DFT results

Measurements on SnS2 (P-3m1) find an ionisation energy of 6.44 eV (single crystal, 300 K, slight surface contamination, possible band bending, XPS).
Task: estimate the PBE+D3(BJ) result for an isolated sheet of 1T-tin disulfide (1 layer thick).
Answer: ionization potential (IP) 6.76 eV